Calculated properties

Task: estimate the r2SCAN meta-GGA result for Mg2CdO3 in P-3m1 (600 K).
Answer: cubic forces at classical thermal displacements percent of harmonic 22, four phonon percent of heat carrying phonons scattering 14 and tunnelling percent of conductivity 12

Task: estimate the r2SCAN meta-GGA result for the Te 3d core level of CrRh2Te4 in C2/m (reference: NiTe2, in space group 164).
Answer: binding energy from the Fermi level 572.96 eV, binding energy shift 0.34 eV, initial state part of the shift 0.10 eV and screening part of the shift 0.24 eV

Task: estimate the r2SCAN meta-GGA result for RbPd2F5 in Imma.
Answer: volume 16.2 Å³ per atom

Q: What does r²SCAN+SOC give for electrons in Li4P2S6 in P-3m1?
A: The Seebeck coefficient at 300 K (doping 1e+18 per cm³) is -564 μV/K, the Seebeck coefficient at 300 K (doping 1e+19 per cm³) is -368 μV/K, the Seebeck coefficient at 300 K (doping 1e+20 per cm³) is -185 μV/K and the Seebeck coefficient at 300 K (doping 1e+21 per cm³) is -61 μV/K.

Task: estimate the r2SCAN meta-GGA result for NaCa3RuO6 in R-3c (at 600 K).
Answer: median free path (heat carriers) 9.5 nm, median speed (heat carriers) 3.5 km/s and median lifetime (heat carriers) 2.1 ps

Task: estimate the r2SCAN meta-GGA result for LiSr3As2H in Pnma.
Answer: mean on site force constant (Li) 50 N/m, mean on site force constant (Sr) 71 N/m, mean on site force constant (As) 74 N/m and mean on site force constant (H) 41 N/m

Q: What does HSE06+SOC give for holes in ZnSnSbAs in R3m?
A: The Seebeck coefficient at 300 K (doping 1e+18 per cm³) is 272 μV/K, the Seebeck coefficient at 300 K (doping 1e+19 per cm³) is 124 μV/K and the Seebeck coefficient at 300 K (doping 1e+20 per cm³) is 68 μV/K.

Task: estimate the r²SCAN+U and HSE06 result for ZnMnSnO4 in P4122.
Answer: elastic constant (C11) 235 GPa, elastic constant (C12) 98.7 GPa, elastic constant (C13) 130 GPa, elastic constant (C33) 199 GPa, elastic constant (C44) 69.2 GPa and elastic constant (C66) 33.8 GPa

Q: What does HSE06 hybrid DFT give for K2Ga2O(BO3)2 in P321?
A: The electronic permittivity is 2.45, the refractive index is 1.57, the birefringence is 0.072, the reflectance below the gap is 0.049 and the electronic polarisability is 14.4 Å³ per formula unit.

Q: What does r2SCAN meta-GGA give for CsAgF3 in I4/mcm (remark: may be too low, without LO-TO splitting)?
A: The highest phonon frequency is 435 cm-1.

Task: estimate the r²SCAN+rVV10 result for CaSn2N2 in R-3m.
Answer: highest phonon frequency 574 cm-1, highest longitudinal phonon frequency at gamma 573 cm-1, mean phonon frequency 263 cm-1, Debye temperature of the mean phonon frequency 504 K, widest phonon gap 31 cm-1 and zero point energy 48.9 meV/atom

Q: What does r2SCAN meta-GGA give for RbCrSe2 in R3m (600 K)?
A: The median speed (heat carriers along the best direction) is 1.6 km/s and the median lifetime (heat carriers along the best direction) is 3.4 ps.